| Crystal | Space group | Case | Theory | Surface formation energy [J m⁻²] |
|---|---|---|---|---|
| Mg8AuAl2 | Immm | (001) surface, 21.4 Å film | MACE-MPA-0 (machine-learned potential) | 0.67 |